cubic ZnSe(110)/tetragonal AlGaAs₂(100) [zincblende (110)], fit 3 was studied in r²SCAN+rVV10 with dielectric-dependent hybrid r²SCAN band edges (remark: this method missed its lab check), where its valence-band edge of the film above that of the substrate equals -0.93 eV and its conduction-band edge of the film above that of the substrate equals -0.03 eV.
the LaScO₃–BaₓSr₁₋ₓTiO₃ (x = 0.5) heterointerface, (001) orientation, at the in-plane lattice constant of LaGa₀.₅Sc₀.₅O₃ was studied in a dielectric-dependent hybrid with spin–orbit coupling, where its valence-band edge of the first layer above that of the second layer equals -0.312 eV, its computed bandgap of the first layer equals 6.206 eV and its computed bandgap of the second layer equals 3.253 eV.
Within r2SCAN, the amorphous Dy₀.₉Si₀.₁O₁.₅₅/SiGe insulator-semiconductor interface (remark: a learned potential made the glass; this method failed its lab check) is found to have a gate dielectric density of 7.608 g cm⁻³ and an insulator ε∞ of 3.649.
YSi on Ge(001) was studied in r2SCAN, where its interfacial energy per unit area (γ_int) equals -0.06 J/m^2.
Within HSE06 with r²SCAN's spin-orbit shift, 1L-SnSe/1L-In2Se3-oct (remark: unreliable, as it has next to no gap) is found to have a computed bandgap of the bottom layer of 1.504 eV and a computed bandgap of the top layer of 1.510 eV.
Within r²SCAN+rVV10, rhombohedral NdAlO₃(101̄4)/tetragonal CdZnTe₂(100) [zincblende (110)] is found to have an ideal work of separation of 0.77 J/m^2, a shortest interfacial contact distance of 1.96 Å and a dipole potential step across the interface of -0.65 eV.
Within r²SCAN+rVV10 with HSE06 band edges, orthorhombic GeSe(100)/tetragonal GeO₂(100) is found to have a valence-band edge of the film above that of the substrate of 3.96 eV and a conduction-band edge of the film above that of the substrate of 1.54 eV.
Within r²SCAN+rVV10, the interface between Mo(110) and zircon-structured ScPO₄(100) is found to have a vertical distance across the interface of 2.03 Å.